DFT results

Crystal; Space group; Method; Threshold energy for direct absorption of 1 per micrometer [eV]; Calculated excess of the optical onset over the energy gap [eV]; Threshold energy for direct absorption of 10 per micrometer [eV]; Direct absorption coefficient at 589 nm [per μm]; Ideal solar cell efficiency for a 0.5 μm thick absorber with direct absorption only [%]
RbKSeO3; #164; r2SCAN shifted to the HSE06 gap; 5.94; 0.24; 5.98; 0.00; 0.0